Relaxed structures from a DFT study of the reaction Cl* + H* → HCl(g) (recombinative desorption) at neighbouring atoms of two dimers in one row (Ge-Cl and Ge-H) on otherwise clean Ge(001)-2×1, with one Ga atom as the first atom's partner in its dimer

They can include metastable forms and reference structures, such as a clean host or a free molecule. Learned potentials proposed many of the starting structures, and made any amorphous part.

A slab (ClGaGe111H33, net moment 1 μB), relaxed in r2SCAN+rVV10 with the first 64 atoms held:
146
Lattice="16.001 0 0 0 16.001 0 0 0 25" pbc="T T F"
H 2 0.829 6
H 6 0.829 6
H 10.001 0.829 6
H 14.001 0.829 6
H 2 3.171 6
H 6 3.171 6
H 10.001 3.171 6
H 14.001 3.171 6
H 2 4.829 6
H 6 4.829 6
H 10.001 4.829 6
H 14.001 4.829 6
H 2 7.171 6
H 6 7.171 6
H 10.001 7.171 6
H 14.001 7.171 6
H 2 8.83 6
H 6 8.83 6
H 10.001 8.83 6
H 14.001 8.83 6
H 2 11.172 6
H 6 11.172 6
H 10.001 11.172 6
H 14.001 11.172 6
H 2 12.83 6
H 6 12.83 6
H 10.001 12.83 6
H 14.001 12.83 6
H 2 15.172 6
H 6 15.172 6
H 10.001 15.172 6
H 14.001 15.172 6
Ge 2 2 7
Ge 6 2 7
Ge 10.001 2 7
Ge 14.001 2 7
Ge 2 6 7
Ge 6 6 7
Ge 10.001 6 7
Ge 14.001 6 7
Ge 2 10.001 7
Ge 6 10.001 7
Ge 10.001 10.001 7
Ge 14.001 10.001 7
Ge 2 14.001 7
Ge 6 14.001 7
Ge 10.001 14.001 7
Ge 14.001 14.001 7
Ge 0 2 8.414
Ge 4 2 8.414
Ge 8.001 2 8.414
Ge 12.001 2 8.414
Ge 0 6 8.414
Ge 4 6 8.414
Ge 8.001 6 8.414
Ge 12.001 6 8.414
Ge 0 10.001 8.414
Ge 4 10.001 8.414
Ge 8.001 10.001 8.414
Ge 12.001 10.001 8.414
Ge 0 14.001 8.414
Ge 4 14.001 8.414
Ge 8.001 14.001 8.414
Ge 12.001 14.001 8.414
Ge 4.016 0 9.825
Ge 7.94 0.001 9.825
Ge 12.013 0.003 9.823
Ge 15.942 0.001 9.82
Ge 4.055 3.996 9.816
Ge 7.988 4 9.825
Ge 12.059 4 9.827
Ge 15.987 3.998 9.821
Ge 4.015 8 9.824
Ge 7.957 8.001 9.833
Ge 12.02 7.999 9.827
Ge 15.936 8 9.827
Ge 4.058 12.004 9.818
Ge 7.984 12 9.825
Ge 12.048 11.999 9.826
Ge 15.992 12.004 9.819
Ge 1.969 0 11.144
Ge 2.03 4.001 11.142
Ge 1.969 8 11.144
Ge 2.032 12.003 11.144
Ge 9.973 15.999 11.149
Ge 10.028 4.012 11.158
Ge 9.992 8.001 11.169
Ge 10.02 11.987 11.161
Ge 13.974 0.01 11.319
Ge 6.019 3.985 11.311
Ge 14.034 3.998 11.322
Ge 5.978 8.003 11.322
Ge 13.97 7.993 11.34
Ge 6.018 12.014 11.319
Ge 14.03 12.006 11.307
Ge 5.972 15.995 11.332
Ge 1.998 2.001 12.531
Ge 9.998 2.004 12.54
Ge 2 6 12.534
Ge 2.001 10.002 12.53
Ge 1.999 14.003 12.535
Ge 9.951 13.998 12.525
Ge 10.044 6.002 12.563
Ge 10.001 9.996 12.562
Ge 5.991 1.998 12.789
Ge 14.004 2.001 12.79
Ge 5.964 5.983 12.756
Ge 13.996 5.978 12.795
Ge 5.973 10.011 12.767
Ge 14.018 10.024 12.771
Ge 6.007 14.003 12.8
Ge 14.021 14.004 12.765
Ge 0.088 1.872 14.129
Ge 8.074 1.85 14.134
Ge 3.907 2.128 14.128
Ge 11.918 2.13 14.133
Ge 3.907 5.865 14.132
Ge 8.046 5.998 14.075
Ge 0.084 6.126 14.12
Ge 0.089 9.872 14.12
Ge 8.059 10.018 14.076
Ge 3.907 10.133 14.127
Ge 11.954 10.08 14.115
Ge 3.915 13.869 14.127
Ge 11.916 13.987 14.067
Ge 0.087 14.131 14.132
Ge 8.102 14.1 14.125
Ge 11.942 5.83 14.167
Ge 10.959 0.045 14.918
Ge 9.025 3.942 14.945
Ge 0.988 4.002 14.915
Ge 3.016 8 14.913
Ge 0.986 11.999 14.914
Ge 3.012 15.996 14.915
Ga 11.218 7.965 15.014
Ge 8.732 8.007 15.309
Ge 8.671 12.034 15.322
Ge 11.189 12.038 15.359
Ge 0.621 0.002 15.745
Ge 3.378 3.996 15.748
Ge 0.62 7.997 15.734
Ge 3.377 12.002 15.745
Ge 8.58 15.977 15.741
Ge 11.413 3.969 15.768
H 8.171 12.003 16.775
Cl 7.894 7.986 17.334

A slab (ClGaGe111H33, net moment 1 μB), relaxed in r2SCAN+rVV10 with the first 64 atoms held:
146
Lattice="16.001 0 0 0 16.001 0 0 0 25" pbc="T T F"
H 2 0.829 6
H 6 0.829 6
H 10.001 0.829 6
H 14.001 0.829 6
H 2 3.171 6
H 6 3.171 6
H 10.001 3.171 6
H 14.001 3.171 6
H 2 4.829 6
H 6 4.829 6
H 10.001 4.829 6
H 14.001 4.829 6
H 2 7.171 6
H 6 7.171 6
H 10.001 7.171 6
H 14.001 7.171 6
H 2 8.83 6
H 6 8.83 6
H 10.001 8.83 6
H 14.001 8.83 6
H 2 11.172 6
H 6 11.172 6
H 10.001 11.172 6
H 14.001 11.172 6
H 2 12.83 6
H 6 12.83 6
H 10.001 12.83 6
H 14.001 12.83 6
H 2 15.172 6
H 6 15.172 6
H 10.001 15.172 6
H 14.001 15.172 6
Ge 2 2 7
Ge 6 2 7
Ge 10.001 2 7
Ge 14.001 2 7
Ge 2 6 7
Ge 6 6 7
Ge 10.001 6 7
Ge 14.001 6 7
Ge 2 10.001 7
Ge 6 10.001 7
Ge 10.001 10.001 7
Ge 14.001 10.001 7
Ge 2 14.001 7
Ge 6 14.001 7
Ge 10.001 14.001 7
Ge 14.001 14.001 7
Ge 0 2 8.414
Ge 4 2 8.414
Ge 8.001 2 8.414
Ge 12.001 2 8.414
Ge 0 6 8.414
Ge 4 6 8.414
Ge 8.001 6 8.414
Ge 12.001 6 8.414
Ge 0 10.001 8.414
Ge 4 10.001 8.414
Ge 8.001 10.001 8.414
Ge 12.001 10.001 8.414
Ge 0 14.001 8.414
Ge 4 14.001 8.414
Ge 8.001 14.001 8.414
Ge 12.001 14.001 8.414
Ge 4.057 0.002 9.819
Ge 7.986 0.003 9.822
Ge 12.058 0 9.827
Ge 15.983 0 9.826
Ge 4.016 3.998 9.821
Ge 7.947 4.003 9.83
Ge 12.013 3.998 9.825
Ge 15.95 3.996 9.814
Ge 4.06 7.999 9.821
Ge 7.983 7.999 9.827
Ge 12.045 8 9.83
Ge 15.98 8.001 9.829
Ge 4.014 12.003 9.821
Ge 7.958 11.998 9.829
Ge 12.02 12.001 9.824
Ge 15.946 12.005 9.817
Ge 2.03 0 11.143
Ge 1.972 4 11.142
Ge 2.029 8.001 11.143
Ge 1.971 12.001 11.144
Ge 9.978 4.016 11.165
Ge 10.018 8.002 11.165
Ge 9.991 11.984 11.164
Ge 10.025 15.996 11.152
Ge 6.024 0.008 11.318
Ge 5.97 4 11.324
Ge 13.985 3.983 11.304
Ge 6.022 7.994 11.327
Ge 14.014 8.004 11.331
Ge 5.976 12.004 11.313
Ge 13.985 12.018 11.315
Ge 14.026 15.995 11.334
Ge 2.001 2 12.532
Ge 10 2 12.545
Ge 2.002 6 12.531
Ge 2.002 10.001 12.533
Ge 1.999 14.002 12.532
Ge 10.028 13.994 12.53
Ge 9.966 6.011 12.567
Ge 10.001 9.991 12.562
Ge 5.994 2 12.787
Ge 14.008 1.999 12.786
Ge 5.994 5.988 12.789
Ge 14.029 5.973 12.753
Ge 5.975 10.011 12.767
Ge 14.018 10.023 12.768
Ge 5.98 14.008 12.767
Ge 13.99 14.002 12.805
Ge 11.929 1.84 14.137
Ge 3.911 1.874 14.129
Ge 0.09 2.128 14.129
Ge 8.074 2.144 14.138
Ge 0.091 5.864 14.122
Ge 8.067 5.876 14.131
Ge 11.975 5.949 14.116
Ge 3.912 6.133 14.124
Ge 3.91 9.87 14.128
Ge 8.06 10.022 14.077
Ge 0.088 10.135 14.121
Ge 11.957 10.079 14.114
Ge 0.085 13.869 14.126
Ge 8.08 13.981 14.074
Ge 3.91 14.133 14.13
Ge 11.891 14.114 14.126
Ge 9.036 0.052 14.934
Ge 10.945 3.916 14.915
Ge 3.013 4.005 14.914
Ge 0.98 8 14.904
Ge 3.015 12 14.914
Ge 0.988 15.997 14.914
Ga 11.096 8.013 15.019
Ge 8.622 7.967 15.287
Ge 8.772 11.999 15.343
Ge 11.282 12.071 15.354
Ge 3.379 0.004 15.744
Ge 0.622 3.999 15.743
Ge 3.373 7.999 15.743
Ge 0.624 12 15.741
Ge 11.42 15.982 15.737
Ge 8.568 4.013 15.758
H 8.195 12.03 16.766
Cl 7.873 8.021 17.344

A slab (GaGe111H32, net moment 1 μB), relaxed in r2SCAN+rVV10 with the first 64 atoms held:
144
Lattice="16.001 0 0 0 16.001 0 0 0 25" pbc="T T F"
H 2 0.829 6
H 6 0.829 6
H 10.001 0.829 6
H 14.001 0.829 6
H 2 3.171 6
H 6 3.171 6
H 10.001 3.171 6
H 14.001 3.171 6
H 2 4.829 6
H 6 4.829 6
H 10.001 4.829 6
H 14.001 4.829 6
H 2 7.171 6
H 6 7.171 6
H 10.001 7.171 6
H 14.001 7.171 6
H 2 8.83 6
H 6 8.83 6
H 10.001 8.83 6
H 14.001 8.83 6
H 2 11.172 6
H 6 11.172 6
H 10.001 11.172 6
H 14.001 11.172 6
H 2 12.83 6
H 6 12.83 6
H 10.001 12.83 6
H 14.001 12.83 6
H 2 15.172 6
H 6 15.172 6
H 10.001 15.172 6
H 14.001 15.172 6
Ge 2 2 7
Ge 6 2 7
Ge 10.001 2 7
Ge 14.001 2 7
Ge 2 6 7
Ge 6 6 7
Ge 10.001 6 7
Ge 14.001 6 7
Ge 2 10.001 7
Ge 6 10.001 7
Ge 10.001 10.001 7
Ge 14.001 10.001 7
Ge 2 14.001 7
Ge 6 14.001 7
Ge 10.001 14.001 7
Ge 14.001 14.001 7
Ge 0 2 8.414
Ge 4 2 8.414
Ge 8.001 2 8.414
Ge 12.001 2 8.414
Ge 0 6 8.414
Ge 4 6 8.414
Ge 8.001 6 8.414
Ge 12.001 6 8.414
Ge 0 10.001 8.414
Ge 4 10.001 8.414
Ge 8.001 10.001 8.414
Ge 12.001 10.001 8.414
Ge 0 14.001 8.414
Ge 4 14.001 8.414
Ge 8.001 14.001 8.414
Ge 12.001 14.001 8.414
Ge 4.063 0 9.821
Ge 7.987 0.003 9.823
Ge 12.059 0 9.83
Ge 15.985 -0.001 9.827
Ge 4.012 3.997 9.816
Ge 7.944 4.004 9.826
Ge 12.019 4.003 9.824
Ge 15.953 3.995 9.81
Ge 4.06 8.001 9.819
Ge 7.984 8 9.826
Ge 12.052 8.002 9.829
Ge 15.981 8.002 9.827
Ge 4.012 12.004 9.819
Ge 7.952 11.995 9.838
Ge 12.011 11.993 9.839
Ge 15.945 12.006 9.814
Ge 2.034 -0.001 11.143
Ge 1.974 3.997 11.141
Ge 2.029 8.002 11.139
Ge 1.969 12.004 11.14
Ge 9.976 4.003 11.154
Ge 10.02 8.018 11.16
Ge 9.974 11.994 11.196
Ge 10.025 15.988 11.152
Ge 5.965 3.99 11.314
Ge 13.994 3.978 11.3
Ge 6.023 8.006 11.324
Ge 14.019 8.009 11.334
Ge 5.966 12.017 11.316
Ge 13.988 12.024 11.314
Ge 6.029 15.999 11.322
Ge 14.029 15.99 11.335
Ge 2.005 2 12.532
Ge 9.999 2.001 12.536
Ge 2.005 6.001 12.523
Ge 2.006 10.002 12.527
Ge 2.006 14.001 12.535
Ge 10.001 6.022 12.552
Ge 10.032 9.967 12.622
Ge 10.032 14.005 12.564
Ge 14.051 5.97 12.742
Ge 6 1.997 12.781
Ge 14.014 1.996 12.783
Ge 5.972 5.987 12.76
Ge 5.983 10.021 12.765
Ge 14.032 10.034 12.767
Ge 6.018 14.009 12.789
Ge 13.988 14.001 12.813
Ge 11.932 1.822 14.124
Ge 3.919 1.87 14.127
Ge 0.095 2.124 14.127
Ge 8.083 2.11 14.125
Ge 0.102 5.863 14.12
Ge 8.04 5.86 14.099
Ge 12.006 5.939 14.106
Ge 3.909 6.128 14.117
Ge 3.914 9.88 14.115
Ge 0.099 10.142 14.12
Ge 8.026 10.203 14.139
Ge 0.089 13.868 14.126
Ge 8.099 13.868 14.138
Ge 3.927 14.134 14.122
Ge 11.9 14.094 14.146
Ge 12.008 10.158 14.16
Ge 10.969 3.908 14.897
Ge 3.019 3.998 14.912
Ge 0.985 8.005 14.897
Ge 8.703 8.031 14.938
Ga 11.181 8.045 14.941
Ge 3.024 12.009 14.913
Ge 0.994 15.993 14.913
Ge 9.011 15.992 14.903
Ge 11.154 12.097 15.368
Ge 3.385 -0.001 15.739
Ge 0.628 3.996 15.74
Ge 8.584 4 15.723
Ge 3.378 8.005 15.726
Ge 0.634 12.003 15.743
Ge 11.392 15.981 15.726
Ge 8.59 12.028 15.791

A slab (GaGe111H32, net moment 1 μB), relaxed in r2SCAN+rVV10 with the first 64 atoms held:
144
Lattice="16.001 0 0 0 16.001 0 0 0 25" pbc="T T F"
H 2 0.829 6
H 6 0.829 6
H 10.001 0.829 6
H 14.001 0.829 6
H 2 3.171 6
H 6 3.171 6
H 10.001 3.171 6
H 14.001 3.171 6
H 2 4.829 6
H 6 4.829 6
H 10.001 4.829 6
H 14.001 4.829 6
H 2 7.171 6
H 6 7.171 6
H 10.001 7.171 6
H 14.001 7.171 6
H 2 8.83 6
H 6 8.83 6
H 10.001 8.83 6
H 14.001 8.83 6
H 2 11.172 6
H 6 11.172 6
H 10.001 11.172 6
H 14.001 11.172 6
H 2 12.83 6
H 6 12.83 6
H 10.001 12.83 6
H 14.001 12.83 6
H 2 15.172 6
H 6 15.172 6
H 10.001 15.172 6
H 14.001 15.172 6
Ge 2 2 7
Ge 6 2 7
Ge 10.001 2 7
Ge 14.001 2 7
Ge 2 6 7
Ge 6 6 7
Ge 10.001 6 7
Ge 14.001 6 7
Ge 2 10.001 7
Ge 6 10.001 7
Ge 10.001 10.001 7
Ge 14.001 10.001 7
Ge 2 14.001 7
Ge 6 14.001 7
Ge 10.001 14.001 7
Ge 14.001 14.001 7
Ge 0 2 8.414
Ge 4 2 8.414
Ge 8.001 2 8.414
Ge 12.001 2 8.414
Ge 0 6 8.414
Ge 4 6 8.414
Ge 8.001 6 8.414
Ge 12.001 6 8.414
Ge 0 10.001 8.414
Ge 4 10.001 8.414
Ge 8.001 10.001 8.414
Ge 12.001 10.001 8.414
Ge 0 14.001 8.414
Ge 4 14.001 8.414
Ge 8.001 14.001 8.414
Ge 12.001 14.001 8.414
Ge 4.012 0 9.824
Ge 7.936 0 9.822
Ge 12.013 0 9.825
Ge 15.936 0 9.822
Ge 4.059 3.998 9.818
Ge 7.99 4 9.823
Ge 12.061 4.001 9.825
Ge 15.989 3.998 9.819
Ge 4.012 8 9.823
Ge 7.955 8.001 9.833
Ge 12.014 8 9.832
Ge 15.929 8.001 9.829
Ge 4.059 12.003 9.818
Ge 7.99 12.001 9.824
Ge 12.061 11.999 9.826
Ge 15.989 12.004 9.819
Ge 1.965 0 11.143
Ge 9.966 0 11.145
Ge 2.032 4 11.14
Ge 1.965 8 11.142
Ge 2.032 12.002 11.14
Ge 10.028 4.013 11.152
Ge 9.98 8 11.177
Ge 10.028 11.99 11.153
Ge 5.969 0 11.327
Ge 13.972 0 11.329
Ge 6.026 3.99 11.314
Ge 14.037 3.997 11.319
Ge 5.976 8 11.319
Ge 13.965 8 11.349
Ge 6.025 12.011 11.314
Ge 14.038 12.004 11.319
Ge 2 2.001 12.53
Ge 10.003 2.003 12.529
Ge 2.001 5.999 12.53
Ge 2.001 10.002 12.528
Ge 2 14 12.533
Ge 10.003 13.999 12.532
Ge 10.057 5.998 12.572
Ge 10.058 10.003 12.57
Ge 5.998 2 12.788
Ge 14.003 2 12.786
Ge 5.976 5.99 12.763
Ge 13.997 5.976 12.792
Ge 5.976 10.01 12.764
Ge 13.997 10.025 12.793
Ge 5.998 14.001 12.786
Ge 14.004 14.001 12.784
Ge 0.087 1.87 14.126
Ge 8.086 1.863 14.121
Ge 3.912 2.13 14.125
Ge 11.916 2.119 14.122
Ge 3.91 5.867 14.126
Ge 8.054 6.047 14.098
Ge 0.086 6.125 14.117
Ge 0.088 9.874 14.116
Ge 8.055 9.952 14.096
Ge 3.909 10.135 14.125
Ge 3.914 13.872 14.126
Ge 11.919 13.884 14.125
Ge 0.086 14.128 14.128
Ge 8.085 14.137 14.123
Ge 11.953 5.826 14.175
Ge 11.952 10.175 14.174
Ge 3.013 0 14.911
Ge 11.013 0.001 14.894
Ge 0.989 4 14.912
Ge 9.016 3.965 14.932
Ge 3.016 8.001 14.906
Ge 0.989 11.999 14.913
Ge 9.016 12.035 14.93
Ga 11.271 8.001 14.972
Ge 8.789 8 15.39
Ge 0.624 -0.001 15.739
Ge 8.626 0 15.736
Ge 3.38 3.997 15.742
Ge 0.625 8 15.727
Ge 3.38 12.004 15.743
Ge 11.402 3.957 15.762
Ge 11.402 12.044 15.761
